Task: estimate the r2SCAN linear response result for LaMnSiN3 in Cm, #8 (transition: Néel).
Answer: paramagnetic Curie temperature θp from linear-response theory -1136 K, spin-wave bandwidth (linear response) 128 meV and magnon velocity vm calculated by the linear-response method 47.0 km s⁻¹

Q: What does r2SCAN linear response give for Ba2CrRuO6 in P-3m1 (transition: Néel)?
A: The paramagnetic Curie temperature θp from linear-response theory is -812 K.

Q: What does r2SCAN linear response give for NiAs-type MnSe (transition: Néel)?
A: The paramagnetic Curie temperature θp from linear-response theory is -766 K, the spin-wave bandwidth (linear response) is 71 meV and the magnon velocity vm calculated by the linear-response method is 32.6 km s⁻¹.
When MnSe (α, Fm-3m) is measured, the Curie-Weiss temperature is -361 K (magnetic susceptibility).

Q: What does r2SCAN linear response give for LiCrV3O5 in P2_1/m, #11 (transition: Néel)?
A: The paramagnetic Curie temperature θp from linear-response theory is -1413 K.